With r²SCAN+rVV10, we obtain for C6H9KO8 in P21 a C44 of 16.2 GPa, a C55 of 16.5 GPa, a C66 of 14.1 GPa, a C15 of 9.8 GPa, a C25 of -2.2 GPa and a C35 of 7.4 GPa. Calculations on C7H7N2O8Pr in P-1 with r²SCAN+rVV10 shifted to the HSE06 gap (remark: 4f levels left out) yield an absorption threshold for vertical transitions at α = 1 μm⁻¹ of 4.52 eV, a calculated optical absorption onset relative to Eg of 0.10 eV, an absorption threshold for vertical transitions at α = 10 μm⁻¹ of 5.11 eV, a direct absorption coefficient at 589 nm of 0.00 per μm and a theoretical maximum power conversion efficiency of a 0.5 μm thick solar cell from direct absorption of 0.0 %. Calculations on Ti2Cu3Si in P63/mmc with DFT-r2SCAN yield a C11 of 291 GPa, a C12 of 101 GPa, a C13 of 90.3 GPa, a C33 of 299 GPa and a C44 of 90.8 GPa. Calculations on CsBrF2 in Pnma with DFT-r2SCAN yield a heat of formation of -1.89 eV/atom. With DFT-r2SCAN, we obtain for Zn12Cr in I4/mmm a hyperbolic bandwidth of 0.00 eV and a mean ε2 over 800–2500 nm (interband only, no Drude term) of 60. Calculations on pyrochlore Ti2Tm2O7 with DFT-r2SCAN yield a C11 of 384 GPa, a C12 of 126 GPa and a C44 of 106 GPa. Calculations on MnHgF2 in R-3m with r²SCAN+U+rVV10 yield a magnetization M of 1.25 μ_B/atom. Calculations on Eu2Re6S11 in R-3c with r²SCAN shifted to the HSE06 gap yield a n∞ of 3.05, an ion-clamped dielectric constant of 9.31, a refractive index at 589 nm of 3.48, a birefringence in the long-wavelength limit of 0.091, a birefringence at a wavelength of 589 nm of 0.146 and an absorption threshold for vertical transitions at α = 1 μm⁻¹ of 2.20 eV. With r²SCAN+U, we obtain for VNpSrO6 in P312 an E_hull of 133 meV/atom and a crystallographic density Dx of 5.97 g/cm^3. With DFT-r2SCAN, we obtain for Ga7PtLa2 in P4mm a hyperbolic bandwidth of 0.00 eV and a mean ε2 over 800–2500 nm (interband only, no Drude term) of 53. With DFT-r2SCAN, we obtain for In6Sr2BaO12 in P-6 a ⟨q_Bader⟩(Ba) of 1.56 e, a ⟨q_Bader⟩(Sr) of 1.58 e, a ⟨q_Bader⟩(In) of 1.91 e and a ⟨q_Bader⟩(O) of -1.35 e. Calculations on La5In4Sn in P4/mmm with DFT-r2SCAN yield a 5d-projected electron count per La site in the occupied bands of 2.2, a La 5d-band center vs. EF (occupied states) of -1.78 eV, a 4f-projected electron count per La site in the occupied bands of 0.1, a La 4f-band center vs. EF (occupied states) of -1.01 eV, a 5s-projected electron count per In site in the occupied bands of 1.2 and an In 5s-band center vs. EF (occupied states) of -5.35 eV. Calculations on TiLi3NaS4 in P-43m with DFT-r2SCAN yield a V/N of 22.9 Å³ per atom. With r²SCAN+rVV10, we obtain for InLi4Br5 in P3m1 an ab-plane effective electron mass of 0.66 m0. With DFT-r2SCAN, we obtain for ScRb2Si4O10F in P21/m an effective electron mass in the b direction of 0.50 m0, an effective mass of electrons at an angle of 5° to [101] of 0.51 m0 and an effective mass of electrons at an angle of 4° to [10−1] of 0.54 m0. With DFT-r2SCAN, we obtain for CuAl3 in P42/n an imaginary part of the interband dielectric function at 3 eV of 12 and an imaginary part of the interband dielectric function at 5 eV of 3.5.